Computed values

a-InGaZnO₄ obtained at a quenching rate of 270 K ps⁻¹, H atom (of a hydroxyl; nearest O at 0.975 and 1.99 Å; its O has Ga at 2.01 Å (which has 4 O), Zn at 2.09 Å (5 O), In at 2.23 Å (5 O)) at an O vacancy holding two H (charge +2; as one H on metal and a hydroxyl; the missing O was bonded to 2 In, 1 Ga and 1 Zn; nearest metals Ga at 1.7 Å, Zn at 2.2 Å, In at 2.3 Å, In at 2.3 Å and In at 3.7 Å)
functional: LAK on r2SCAN geometries
remark: such values missed their lab check, which had only other elements; a learned potential made the glass
nuclear quadrupole coupling constant C_Q of ²H: 0.267 MHz
EFG tensor asymmetry: 0.01